[r²SCAN] (101̄0) Zn₃Ta₄ surface in P6/mmm, a half-occupied layer of Ta termination above 2 Zn and, on the other side, a half-occupied layer of Ta termination above Ta₂Zn: mean surface energy = 2.64 J/m², mean tensile surface stress averaged over directions = 1.8 N/m